Computed values

## Ru(0001) (clean surface), reaction [C4H10O3P]H* + Hf(NMe2)4 → [C4H10O3P]Hf(NMe2)3* + HNMe2 (Hf(NMe2)4 = tetrakis(dimethylamido)hafnium) at a full inhibitor layer of butylphosphonic acid (bound by BuPO3H2 → PC4H10O3* + ½ H2; 5.7 per nm²), less one molecule per cell,, 10 Pa gas pressure, 1.57 nm² cell
transition-state theory on optB88-vdW//r2SCAN+rVV10 results
remark: not checked against measurements; a lower path may exist; an inhibitor lifts off the surface, over an unknown barrier; from a constrained structure, not a true saddle; the reference layer relaxed to a lower form; with estimated vibrations
Arrhenius activation energy for reaction from the adsorbed state (250 °C): 0.74 eV
log10[k(250 °C)/s⁻¹] for the adsorbed precursor state reacting: 1.5
log10 of the reactive sticking probability at 250 °C: -10.5

## a-HfO₂ with a surface OH coverage of 6.7 per nm², reaction O-H* + HfCpCl3 → O-Hf(C5H5)Cl2* + HCl (HfCpCl3 = trichloro(cyclopentadienyl)hafnium) at a full inhibitor layer of (dimethylamino)trimethylsilane (bound by SiMe3(NMe2) + H* → SiC3H9* + C2H7N; 2.5 per nm²), less one molecule per cell,, 10 Pa gas pressure, 1.19 nm² cell
transition-state theory on optB88-vdW//r2SCAN+rVV10 results
remark: not checked against measurements; one patch of a glass that a learned potential made; with estimated vibrations
Arrhenius activation energy for reaction from the adsorbed state (250 °C): 1.13 eV
log10[k(250 °C)/s⁻¹] for the adsorbed precursor state reacting: 3.2
log10 of the rate constant of the reverse reaction in s⁻¹ at 250 °C: 10.6
log10 of the reactive sticking probability at 250 °C: -3.7

## W(110) (clean surface), reaction Hf(NEtMe)4 → C12H31HfN4* + H* (by C-H scission; Hf(NEtMe)4 = tetrakis(ethylmethylamido)hafnium) at a full inhibitor layer of butanethiol (bound by BuSH → C4H9* + S* + ½ H2; 2.7 per nm²), less one molecule per cell,, 10 Pa gas pressure, 1.48 nm² cell
transition-state theory on optB88-vdW//r2SCAN+rVV10 results
remark: not checked against measurements; with estimated vibrations
Arrhenius activation energy for reaction from the adsorbed state (250 °C): 0.29 eV
log10[k(250 °C)/s⁻¹] for the adsorbed precursor state reacting: 6.6
log10 of the reactive sticking probability at 250 °C: -1.4

## a-SiO₂ with a surface OH coverage of 4.1 per nm², reaction O-H* + Ru(EtCp)2 → O-Ru(EtCp)* + EtCpH (Ru(EtCp)2 = bis(ethylcyclopentadienyl)ruthenium) at a full inhibitor layer of (3-aminopropyl)triethoxysilane (bound by APTES + H* → SiC7H18NO2* + C2H6O; 1.4 per nm²), 10 Pa gas pressure, 1.45 nm² cell
transition-state theory on ωB97M-V//r2SCAN+rVV10 results
remark: not checked against measurements; an unconfirmed saddle; one patch of a glass that a learned potential made; the slab has a lower form; with estimated vibrations
Arrhenius activation energy for reaction from the adsorbed state (250 °C): 2.94 eV
log10[k(250 °C)/s⁻¹] for the adsorbed precursor state reacting: -17.2
log10 of the rate constant of the reverse reaction in s⁻¹ at 250 °C: 5.7
log10 of the reactive sticking probability at 250 °C: -27.0

## amorphous Si₃N₄ with surface densities of 4.3 NH₂ and 4.3 NH per nm², reaction [CH2O3S]H* + RuO4 → [CH2O3S]ORuO2(OH)* at a full inhibitor layer of methanesulfonic acid (bound by MeSO3H + NH2* → CH3SO3* + NH3; 3.4 per nm²), less one molecule per cell,, 10 Pa gas pressure, 1.16 nm² cell
transition-state theory on HSE06-D3(BJ)//r2SCAN+rVV10 results
remark: not checked against measurements; an unconfirmed saddle; its edge-sharing tetrahedra may be unusually reactive; one patch of a glass that a learned potential made; the slab has a lower form; with estimated vibrations
Arrhenius activation energy for reaction from the adsorbed state (250 °C): 1.13 eV
log10[k(250 °C)/s⁻¹] for the adsorbed precursor state reacting: 0.7
log10 of the rate constant of the reverse reaction in s⁻¹ at 250 °C: -9.4
log10 of the reactive sticking probability at 250 °C: -9.4

## clean TiN (100) facet, reaction Mo(PhEt)2 → C16H19Mo* + H* (by C-H scission, on the surface's metal atoms; Mo(PhEt)2 = bis(ethylbenzene)molybdenum) at a full inhibitor layer of butylphosphonic acid (bound by BuPO3H2 → PC4H10O3* + ½ H2; 5.6 per nm²), less one molecule per cell,, 10 Pa gas pressure, 1.78 nm² cell
transition-state theory on r2SCAN+rVV10 results
remark: not checked against measurements; from a constrained structure, not a true saddle; its electronic state is in doubt; with estimated vibrations
Arrhenius activation energy for reaction from the adsorbed state (250 °C): 3.11 eV
log10 of the pre-exponential factor for the reaction from the adsorbed state in s⁻¹ at 250 °C: 12.8
log10[k(250 °C)/s⁻¹] for the adsorbed precursor state reacting: -17.2

## a-Al₂O₃ with a surface OH coverage of 7.2 per nm², reaction [C2H3O2]* + MoCp2H2 → H* + [C2H3O2]MoH(C5H5)2* (MoCp2H2 = bis(cyclopentadienyl)dihydridomolybdenum) at a full inhibitor layer of acetic acid (bound by AcOH + OH* → C2H3O2* + H2O; 5.4 per nm²), less one molecule per cell,, 10 Pa gas pressure, 1.11 nm² cell
transition-state theory on r2SCAN+rVV10 results
remark: not checked against measurements; from a constrained structure, not a true saddle; one patch of a glass that a learned potential made; the reference layer relaxed to a lower form; the slab has a lower form; with estimated vibrations
Arrhenius activation energy for reaction from the adsorbed state (250 °C): 2.08 eV
log10 of the pre-exponential factor for the reaction from the adsorbed state in s⁻¹ at 250 °C: 12.3
log10[k(250 °C)/s⁻¹] for the adsorbed precursor state reacting: -7.8
log10 of the rate constant of the reverse reaction in s⁻¹ at 250 °C: 11.4
base-10 logarithm of the per-site forward rate in s⁻¹ at 250 °C, assuming no reverse reaction: -14.1

## Cu(111) (clean surface), reaction BuNH2 → C4H10N* + H* (by C-H scission; BuNH2 = butylamine), 10 Pa gas pressure, 0.88 nm² cell
transition-state theory on rev-vdW-DF2//r2SCAN+rVV10 results
remark: this method missed its lab check on sticking probabilities
Arrhenius activation energy for reaction from the adsorbed state (250 °C): 1.06 eV
log10[k(250 °C)/s⁻¹] for the adsorbed precursor state reacting: 3.2
log10 of the reactive sticking probability at 250 °C: -5.6